Calculated properties

When PdAuCu2In4Sn8 (C2/m) is calculated with WC (remark: doubtful: it includes the strain energy of another functional's geometry), the energy of mixing ΔE<sub>mix</sub> (reference states: AuCuIn<sub>2</sub>Sn<sub>4</sub> and PdCuIn<sub>2</sub>Sn<sub>4</sub>, both in space group P2/m) is -0.892 meV/atom.